{"formula": "ZrO₂ in the tetragonal P42/nmc structure with Lu replacing 6.25% of the cations, charge-balanced by vacancies on 1.56% of the O sites", "case": "epitaxial constraint: polar phase (111), biaxial strain +2%, orientation of lowest energy for this phase, 1 SQS, Zr₃₀Lu₂O₆₃", "xc": "r2SCAN+rVV10", "remark": "the tetragonal cell is distorted, and is tetragonal only on average", "effective CN of Lu": 7.3, "d_mean(Lu), bond length [Å]": 2.289, "effective CN of Zr": 6.4, "d_mean(Zr), bond length [Å]": 2.148, "effective CN of O": 3.3, "d_mean(O), bond length [Å]": 2.155}
{"formula": "amorphous SiO2 with 4.1 Si-CH3 per nm²", "case": "F atom (bonded to Hf; F-Hf 1.94 Å; one of 2 alike) of intact adsorbed HfF4, coverage 0.69 per nm²", "xc": "PBEsol ΔSCF on r2SCAN+rVV10 geometries", "remark": "not checked against measurements; one small patch, and a learned potential made the glass", "chemical shift ΔEb of the fluorine 1s binding energy relative to fluorine bonded to hafnium in HfF₄ vapour [eV]": -3.34}
{"formula": "hydrogen interstitial (H_i) in a-InGaZnO₄ quenched at a rate of 270 K/ps", "case": "charge state -1, hydroxyl group, O–Ga bonds 1.87 and 2.29 Å, O–Zn bond 2.09 Å, nearest H···O contact 1.81 Å", "xc": "DFT-r2SCAN", "remark": "a learned potential made the glass; this method's wavenumbers just missed their lab check", "O-H stretching mode frequency (harmonic) [cm-1]": 3430, "O–H distance [Å]": 0.980, "Bader charge on H [e]": 0.59}
{"formula": "bare amorphous HfO2", "case": "reaction Hf(tfac)3* + Htfac(g) → Hf(tfac)4* + H* (on O) (tfac = trifluoroacetylacetonate) at a top Hf atom (originally bonded to 5 O), 1.19 nm² cell", "xc": "r2SCAN+rVV10", "remark": "not checked against measurements; a state may be metastable; crowded by its periodic images; one patch of a glass that a learned potential made", "ligand uptake energy (negative = exothermic) [eV]": -0.69}
{"formula": "F-terminated Si(100)-(2×1) (one F per dimer atom)", "case": "etch step (*Si)2SiF2 + H2O(g) → (*Si)SiF2(OH) + *SiH (H2O breaking the Si-Si back bond; once the site has reacted with 1 F2), lateral cell size: 1.18 nm²", "xc": "rev-vdW-DF2//r2SCAN+rVV10", "remark": "not checked against measurements", "adsorption energy E_ads before reaction (negative = exothermic) [eV]": -0.48, "ΔE (separated reactants → product) [eV]": -0.92, "reaction energy at the most favourable site found (product relative to separated reactants) [eV]": -0.95}
{"formula": "Si–Si bond breaking by HF attack on SiH₂(OH)-Si(OH)₃ in water (cluster model for Si)", "case": "extra explicit waters: 3, etchant: 1 M, mechanism: associative", "xc": "DLPNO-CCSD(T)/CBS//B3LYP-D4 plus ωB97M-V/SMD solvation", "remark": "this method missed its lab check; the change with temperature is unreliable", "log10 of the Eyring rate constant per bond (s⁻¹) at 80 °C and 1 M etchant": -3.1}
{"formula": "polar orthorhombic (Pca21) Hf₀.₇₅Zr₀.₂₅O₂ with La on 12.5% of the cation sites and compensating vacancies on 3.12% of the O sites", "case": "zero pressure, one Hf₂₁Zr₇La₄O₆₂ SQS", "xc": "DFT-HSE06", "remark": "not checked against measurements; the polar phase is strongly distorted; uncertain, as one strain is very soft", "bulk modulus K (VRH) [GPa]": 190, "GH [GPa]": 85}
{"formula": "second transition state in the aqueous cleavage of the Sn-O bond of Sn(OH)3-OGa(OH)2(H2O) (a cluster model of an oxide of In, Ga, Zn or Sn, such as IGZO or ITO) by HF", "case": "3 further explicit waters, etchant at 1 mol/L, a path on which the metal first binds the new group; at this point: Sn-O breaks", "xc": "ωB97M-V/SMD//B3LYP-D4", "Wiberg bond index of the Sn–O bond to the leaving group": 0.06, "intrinsic atomic orbital (IAO) charge on the Sn center [e]": 2.01, "leaving-oxygen IAO charge [e]": -0.89}
{"formula": "Y/F co-substituted anatase TiO₂ with 1 Y on the Ti sublattice and 1 F on the O sublattice per 8 f.u.", "case": "most stable configuration found, fully relaxed cell, monoclinic Cm, parent anatase axes with a ≤ b, monodomain, constant strain, T = 0 K", "xc": "DFT (LDA)", "remark": "the same calculation in r2SCAN+rVV10 missed its lab check; functionals disagree over twofold along one direction; functionals give different space groups; the cell is polar, so this may be a frozen ferroelectric's response", "average total (electronic + ionic) dielectric constant": 48.3, "static k-value in the a direction": 35.5, "static permittivity in the b direction": 86.2, "static permittivity εc": 23.1}
{"formula": "otherwise H-terminated Ge(001)-(2×1)", "case": "reaction Ge2H6(g) → GeH3* + GeH3* (dissociative adsorption; GeH3 goes to the Sn atom and GeH3 to the Ge atom) at the two atoms of one dimer (bare Ge and bare Sn), 2.56 nm² simulation cell", "xc": "r2SCAN+rVV10", "d(Ge–Sn) at the TS (bond formed) [Å]": 2.98, "transition-state interatomic distance of the Ge–Ge bond made in the reaction [Å]": 2.98, "transition-state interatomic distance of the Ge–Ge bond broken in the reaction [Å]": 2.66, "lower limit of the transition-state imaginary frequency [cm-1]": 126}
{"formula": "Cu(111) + 9.1 N/nm² (adsorbed on the bare surface)", "case": "reaction NH3(g) → N(surface) + 3/2 H2(g), in-plane supercell area: 0.66 nm2", "xc": "r2SCAN+rVV10", "remark": "this method missed its lab check; a rebuilt layer, which a real surface needn't reach", "mean reaction energy between zero coverage and this coverage [eV]": 1.82}
{"formula": "cluster of 4 Ta atoms on freestanding single-layer MoS₂ with one S vacancy per 16 top-layer S sites", "case": "lowest-energy structure found, unreacted with the surface", "xc": "r2SCAN+rVV10", "remark": "this method missed its lab check; each separated part has a vacancy of its own; rests on an intact structure that is metastable against reacting with the surface; the flat form isn't level", "energy gain per atom on clustering of isolated adatoms (positive if clustering is favorable) [eV]": -0.30, "dissociation energy for loss of one atom as an isolated adatom [eV]": 0.23, "E_frag (2 + 2 atoms, fragments adsorbed) [eV]": 0.83}
{"formula": "abstraction reaction SiH₂I₂ + CH₃ → SiHI₂ + CH₄ in the gas phase", "xc": "PBE0-D3(BJ)//ωB97X-D3(BJ)", "enthalpy of reaction at 298 K [kJ/mol]": -82.1}
{"formula": "gas-phase reaction AlH3(thf) → AlH3 + THF", "case": "thf: tetrahydrofuran", "xc": "ωB97M-V//PBE0-D3(BJ)", "remark": "this method missed its lab check", "reaction enthalpy for bond cleavage at 298 K [kJ/mol]": 104.4, "reaction free energy at 298 K and 1 bar [kJ/mol]": 62, "reaction free energy at 500 K and 1 bar [kJ/mol]": 33, "reaction free energy at 700 K and 1 bar [kJ/mol]": 4}
{"formula": "Cl on O's site in amorphous In-Ga-Zn oxide (In:Ga:Zn = 5:1:6)", "case": "at an O site originally bonded to Zn at 1.90 Å, Zn at 1.93 Å, In at 2.09 Å, Fermi level at the conduction band minimum, against ½Cl2 and ½O2", "xc": "HSE06 (relaxed in HSE06)", "remark": "a learned potential made the glass; not checked against measurements; one site in one model; includes a lasting rearrangement of the glass", "formation energy of the defect in the +1 charge state [eV]": 1.04}
{"formula": "wurtzite GaN", "sg": "P63mc", "case": "As on N's site next to a vacancy of N, charge 0, spin 1/2, about Cs symmetry, nucleus: Ga with 4 N at 1.94 to 1.96 Å, 5.56 Å from the atom with the most spin, mean of 2 alike", "xc": "PBEsol on HSE06 geometries", "nuclear quadrupole coupling constant (NQCC) of gallium-69 [MHz]": 5.91, "net unpaired spin inside the atomic Voronoi polyhedron [electrons]": 0.005}
{"formula": "C penetration into Pd(111)", "case": "C areal density 1.7 nm⁻², initial state: most stable surface site, final state: most stable subsurface site no deeper than 2.15 Å", "xc": "rev-vdW-DF2 + harmonic transition-state theory", "log₁₀(k/s⁻¹) at 200 °C": 9.8, "log₁₀(k/s⁻¹) at 300 °C": 10.4, "log₁₀(k/s⁻¹) at 400 °C": 10.7}
{"formula": "ZnO", "case": "Pd interstitial (Pdᵢ)", "xc": "DFT-HSE06", "remark": "a lower state may be missing; less sure for a partly filled d or f shell; the host's gap may be too narrow; this method missed its lab check", "charge-state transition level (2+/+) referenced to the VBM [eV]": 0.88, "charge-state transition level (2+/+) under the CBM [eV]": 1.66, "charge-state transition level (+/0) referenced to the VBM [eV]": 1.73, "charge-state transition level (+/0) under the CBM [eV]": 0.81}
{"formula": "shorted PbTiO₃-based FeCAP (P4mm phase, (001) orientation) with Pt(001) electrodes", "case": "21 cation planes thick, ending in TiO2, fcc Pt strained to fit the film, abrupt single-domain model", "xc": "PBEsol on r2SCAN+rVV10 geometries", "remark": "the same calculation in HSE06 missed its lab check; a band edge may be pinned at the Fermi level", "n-type Schottky barrier with polarisation pointing away from the interface [eV]": 0.70, "Φn (P pointing toward the interface) [eV]": 0.25, "depth of the valence-band maximum below the electrode Fermi level (P away from the interface) [eV]": 0.99, "hole injection barrier at the electrode to which the polarization points [eV]": 1.44}
{"formula": "short-circuited metal-insulator-metal stack (metal: Pt(110), insulator: wurtzite Al₀.₆₇Sc₀.₃₃N(0001))", "case": "8-cation-layer monodomain film, minority cations ordered in zigzag chains, sharp interfaces, fcc Pt electrodes strained to the film lattice, layer index increasing in the direction of the polarization", "xc": "r2SCAN+rVV10", "remark": "not checked against measurements; the electrode is strained by up to 6.5%", "avg. cation Bader charge, cation plane no. 1 [e]": 2.22, "avg. cation Bader charge, cation plane no. 2 [e]": 2.23, "avg. cation Bader charge, cation plane no. 3 [e]": 2.23, "avg. cation Bader charge, cation plane no. 4 [e]": 2.23, "avg. cation Bader charge, cation plane no. 5 [e]": 2.23, "avg. cation Bader charge, cation plane no. 6 [e]": 2.23}
{"formula": "hafnon (HfSiO₄)", "case": "Ge on the Hf site (GeHf)", "xc": "DFT-r2SCAN", "nearest-neighbor Ge-O distance (charge state +1) [Å]": 1.91, "off-center displacement of Ge (charge state +1) [Å]": 0.37, "nearest-neighbor Ge-O distance (charge state 0) [Å]": 1.95, "off-center displacement of Ge (charge state 0) [Å]": 0.25, "nearest-neighbor Ge-O distance (charge state -2) [Å]": 2.21, "off-center displacement of Ge (charge state -2) [Å]": 0.01}
{"formula": "a-Al₂O₃ (7.2 OH/nm²)", "case": "full inhibitor layer of pinacolborane (bound by HBpin + H* → BC6H12O2* + H2), 1.11 nm² supercell, coverage of 2.7 molecules/nm²", "xc": "ωB97M-V//r2SCAN+rVV10", "remark": "r2SCAN+rVV10 missed its lab check on layers' densities and losses; one patch of a glass that a learned potential made; the slab has a lower form", "mean reaction energy per molecule [eV]": -1.73, "reaction energy of putting back the most weakly held molecule [eV]": -1.62}
{"formula": "(11-20)-oriented 180° domain wall in Al₀.₉₅₈B₀.₀₄₂N with the wurtzite structure", "case": "armchair-type inversion domain boundary, one disorder realization with 240 sites", "xc": "LDA on r2SCAN+rVV10 geometries", "remark": "not checked against measurements", "domain wall energy per unit area [mJ/m²]": 320, "mean barrier for uniform one-step translation of the domain wall without kinks or nuclei [mJ/m²]": 274}
{"formula": "the gas-phase protolysis Si(CH3)3(N(CH3)2) + N2H4 → Si(CH3)2(N(CH3)2)(NHNH2) + CH4", "xc": "transition-state theory with Eckart tunneling on ωB97M-V//ωB97X-D3(BJ)", "remark": "this method missed its lab check on rates", "base-10 logarithm of the limiting high-pressure rate constant k∞ in cm³ molecule⁻¹ s⁻¹ at 100 °C": -42.0, "base-10 logarithm of the limiting high-pressure rate constant k∞ in cm³ molecule⁻¹ s⁻¹ at 200 °C": -36.4, "base-10 logarithm of the limiting high-pressure rate constant k∞ in cm³ molecule⁻¹ s⁻¹ at 300 °C": -32.7, "base-10 logarithm of the limiting high-pressure rate constant k∞ in cm³ molecule⁻¹ s⁻¹ at 400 °C": -30.0}
{"formula": "indium gallium oxide (amorphous, 2 In per 1 Ga)", "case": "Ga atom (bonded to 4 O; 2.35 Å from the defect) at interstitial H (charge -1; as a hydroxyl; nearest metals Ga at 2.3 Å, In at 2.6 Å, Ga at 2.7 Å, In at 3.0 Å and Ga at 3.5 Å)", "xc": "DFT-r2SCAN", "remark": "such values missed their lab check; a learned potential made the glass; it may ionize in a larger cell; metals trap two of the electrons, and in HSE06 such forms are almost never as stable as charge +1; includes a lasting rearrangement of the glass; the sign means little, as η is near 1", "⁷¹Ga QCC (C_Q) [MHz]": -14.1, "asymmetry parameter η of the electric field gradient tensor": 0.95}
{"formula": "SiBCN glass (H atomic fraction 8%, model stoichiometry Si₂₈B₂₄N₅₄C₈H₁₀)", "case": "one CH4 molecule, guest in the most stable position of one cell, its centre 3.09 Å from the nearest atom of the empty glass, nearest guest–host pair H–H at 2.58 Å", "xc": "r2SCAN+rVV10", "remark": "not checked against measurements; the glass is a bond-switching model; for the intact gas, which may also react with the glass", "energy of solution from the gas phase (negative if energetically favourable) [eV]": -0.45, "change in zero-point energy on dissolution [eV]": 0.02}
{"formula": "fluorinated β-Ga₂O₃ (010) surface with an F coverage of 11.6 nm⁻²", "case": "ligand transfer F* + GaCl3 → Cl* + GaFCl2, which hands Cl to a top Ga atom (originally bonded to 3 F and 2 O), in-plane supercell area: 1.37 nm2", "xc": "HSE06-D3(BJ)//r2SCAN+rVV10", "remark": "r2SCAN+rVV10 missed its lab check on barriers; a higher saddle may lie on the way; a lower path may exist; the surface is metastable, as it has a lower form", "ΔE‡ relative to the adsorbed state [eV]": 0.80, "transition state energy with respect to the separated reactants [eV]": -1.09, "reverse reaction barrier with the products still adsorbed [eV]": 0.37}
{"formula": "asymmetric 40.5° grain boundary (5 -14 3)/(-5 -13 6) (Σ23) in CsCl-type OsAl", "xc": "r2SCAN + Landauer transport", "remark": "this method missed its lab check on pure metals' clean boundaries; a lower structure may exist; a form of nearly equal energy has another resistance", "ASR (area-specific resistance) [fΩ m²]": 1.44, "mean electron reflectivity seen from the (5 -14 3) grain [%]": 65.5, "mean electron reflectivity seen from the (-5 -13 6) grain [%]": 66.2, "Landauer conductance per unit area [×10¹⁵ S/m²]": 0.4565}
{"formula": "dissociation of CNH₂* into CNH* and H* on the Si-terminated HfSi(210) surface (lattice parameters b < c < a)", "xc": "optB88-vdW//rev-vdW-DF2", "remark": "the same calculation in rev-vdW-DF2 missed its lab check", "transition-state energy relative to the adsorbed reactant [eV]": 1.20}
{"formula": "Mn + Re system (two neutral atoms in free space)", "case": "for the lowest-energy unrestricted determinant found", "xc": "scalar-relativistic ωB97M-V", "remark": "unlike r2SCAN's", "net unpaired electron count at an internuclear distance of 2.2 Å": 0.00}
{"formula": "pyridine adsorbed on amorphous Si3N4 with 4.3 NH2 and 4.3 NH per nm²", "case": "coverage 0.86 per nm², intact", "xc": "r2SCAN+rVV10", "remark": "one small patch, and a learned potential made the glass; the surface is metastable, as it has a lower form", "E_def(surface) [eV]": 0.48, "E_def(adsorbate) [eV]": 0.02, "interaction energy of the deformed adsorbate and surface [eV]": -1.23, "ΔEc,nl on adsorption (nonlocal dispersion term) [eV]": -0.37}
{"formula": "surface reaction NO(ads) → N(ads) + O(ads) on Rh(111)", "xc": "harmonic transition-state theory on rev-vdW-DF2", "remark": "this method missed its lab check on barriers", "log10(k1/s⁻¹), forward step, T = 200 °C": -2.9, "log10(k1/s⁻¹), forward step, T = 300 °C": -0.2, "log10(k1/s⁻¹), forward step, T = 400 °C": 1.8, "lg(k_rev/s⁻¹) at 300 °C, site-normalised, unit coverages": -8.3}